DFT results

IrCo2NiGa4 (10-10) (#166) (3.6 Å film) was studied in HSE06, where its work function Φ equals 4.28 eV.